* Ca2LaNbO6 [Pc], Mo_Nb, 1 in 4: HSE06 calculated maximum bandgap in the neighbourhood of the Fermi energy 2.200 eV, calculated HOMO-LUMO gap 1.973 eV, total spin moment ms of the cell 1 μ_B, largest single-site spin moment (m_max) 0.590 μ_B